Calculated properties

Calculations on ordered Hf0.5Ti0.5 [Cmmm, #65] with LDA (VWN) yield a density of states N(E) averaged over approximately E_F ± 0.2 eV of 1.949 states/eV per atom.
With PBE+D3(BJ), we obtain for VSnTe4 [P3m1, #156] a density of states N(E) averaged over approximately E_F ± 0.2 eV of 0.740 states/eV per atom, a spin polarization near E_F of 52.85 % and a maximum site-projected spin moment of 1.597 Bohr magnetons.
With optB88-vdW, we obtain for SrCu2As2 [P-3m1, #164] ((0001) biaxial strain, ε_∥ = +2.4%, ε_⊥ = 0) a density of states N(E) averaged over approximately E_F ± 0.2 eV of 0.747 states/eV per atom.
With GFN1-xTB (tight binding), we obtain for SnSi3CGe3 [Pm] a density of states N(E) averaged over approximately E_F ± 0.2 eV of 0.263 states/eV per atom.
With r2SCAN+rVV10, we obtain for MoGeSi [I4mm, #107] ((110) in-plane biaxial strain of -2.4%) (remark: doubtful) a density of states N(E) averaged over approximately E_F ± 0.2 eV of 0.074 states/eV per atom.
With LDA, we obtain for CaPd2As2 [I4/mmm, #139] ((001) in-plane biaxial strain of +2%) a density of states N(E) averaged over approximately E_F ± 0.2 eV of 0.368 states/eV per atom.
Calculations on CdSnSeTe [R3m] with PBE yield a density of states N(E) averaged over approximately E_F ± 0.2 eV of 0.146 states/eV per atom and a mean carrier speed at the Fermi energy of 4.849 10⁵ m/s.
Calculations on InGeSbTe4 [I-4m2, #119] (P = 2 GPa) with r²SCAN yield a density of states N(E) averaged over approximately E_F ± 0.2 eV of 0.304 states/eV per atom.
With r²SCAN, we obtain for AlSb [I-4m2] a density of states N(E) averaged over approximately E_F ± 0.2 eV of 0.361 states/eV per atom and a mean carrier speed at the Fermi energy of 12.23 10⁵ m/s.
With r²SCAN, we obtain for NiPd2Zn [P4/mmm, #123] a density of states N(E) averaged over approximately E_F ± 0.2 eV of 0.623 states/eV per atom, a mean carrier speed at the Fermi energy of 3.165 10⁵ m/s and a spin polarization near E_F of -65.16 %.
Calculations on NaW2O6 [Fm-3m, #225] with PBE yield a density of states N(E) averaged over approximately E_F ± 0.2 eV of 0.147 states/eV per atom.
Calculations on face-centered cubic Ag (P = 1.5 GPa) with LAK yield a density of states N(E) averaged over approximately E_F ± 0.2 eV of 0.271 states/eV per atom, a mean carrier speed at the Fermi energy of 14.46 10⁵ m/s, a Drude plasma energy ħω_p averaged over directions of 9.025 eV and an orientationally averaged ρλ figure of merit of 8.987 10⁻¹⁶ Ω m². Measurements on Ag (Fm-3m) at ambient pressure find a plasma energy of 9.1 eV (300 K, infrared Drude fit).
With r²SCAN, we obtain for CoAl7 [P2/m, #10] ((001) in-plane biaxial strain of +3%) a density of states N(E) averaged over approximately E_F ± 0.2 eV of 0.415 states/eV per atom.
Calculations on PtWS2Te2 [P3m1, #156] with r2SCAN+rVV10 yield a density of states N(E) averaged over approximately E_F ± 0.2 eV of 0.490 states/eV per atom.
With PBE, we obtain for Ag2CuSn [P3m1, #156] a density of states N(E) averaged over approximately E_F ± 0.2 eV of 0.345 states/eV per atom.
With PBE, we obtain for cubic perovskite SrNbO3 (-0.5% uniaxial deformation along [110]) a density of states N(E) averaged over approximately E_F ± 0.2 eV of 0.251 states/eV per atom, an elastic strain energy of 0.198 meV/atom and a longitudinal stress in uniaxial tension (+) or compression (−) of -0.875 GPa.
Calculations on TiSi2-type TiGe2 ([001], [010] shear strain component = +4.5%) with LDA yield a density of states N(E) averaged over approximately E_F ± 0.2 eV of 0.359 states/eV per atom.
With RPBE, we obtain for FeCo2Ni [P4/mmm, #123] (lattice fixed to that of FePt2Ni) a density of states N(E) averaged over approximately E_F ± 0.2 eV of 1.639 states/eV per atom, a mean carrier speed at the Fermi energy of 2.018 10⁵ m/s, a spin polarization near E_F of -78.93 % and a maximum site-projected spin moment of 2.868 Bohr magnetons.
With r²SCAN, we obtain for Cr3Ir [Pm-3n] (+0.8% uniaxial strain along [110]) a density of states N(E) averaged over approximately E_F ± 0.2 eV of 1.437 states/eV per atom, an elastic strain energy of 0.665 meV/atom and a longitudinal stress in uniaxial tension (+) or compression (−) of 2.163 GPa.
Calculations on SnSi2Ge3 [P3m1, #156] (P = 1 GPa) with PBE yield a density of states N(E) averaged over approximately E_F ± 0.2 eV of 0.046 states/eV per atom.
With r²SCAN, we obtain for W2MoSi6 [C2/m] (+1% biaxial strain in the (010) plane) a density of states N(E) averaged over approximately E_F ± 0.2 eV of 0.075 states/eV per atom, an elastic strain energy of 4.511 meV/atom and a direction-averaged in-plane stress σ_ip (positive for tension) of 5.291 GPa.
Calculations on delta-NbN with r2SCAN+rVV10 yield a density of states N(E) averaged over approximately E_F ± 0.2 eV of 0.455 states/eV per atom and a mean carrier speed at the Fermi energy of 8.639 10⁵ m/s.
With PBEsol, we obtain for L21 Cu2CoSn (P = 2 GPa) a density of states N(E) averaged over approximately E_F ± 0.2 eV of 0.771 states/eV per atom, a mean carrier speed at the Fermi energy of 3.974 10⁵ m/s, a spin polarization near E_F of -39.38 % and a maximum site-projected spin moment of 0.759 Bohr magnetons.
Calculations on Ag6InSi [P4/mmm, #123] ((001) in-plane biaxial strain of +0.5%) with PBE yield a density of states N(E) averaged over approximately E_F ± 0.2 eV of 0.296 states/eV per atom, an elastic strain energy of 0.114 meV/atom and a direction-averaged in-plane stress σ_ip (positive for tension) of 0.253 GPa.